process SnS(g) + e⁻ → Sn(g) + S⁺(g) + 2e⁻ | PBE0-D3(BJ)//ωB97X-D3(BJ) (remark: not checked against measurements; an atom's spin-orbit lowering may be too small) | 0 K thermochemical threshold energy 15.20 eV
gas-phase dissociative ionization e⁻ + NiCpH → NiH⁺ + Cp + 2 e⁻ | ωB97M-V//ωB97X-D3(BJ) (remark: not checked against measurements; unsure, as CCSD(T) disagrees) | 0 K thermochemical threshold energy 11.29 eV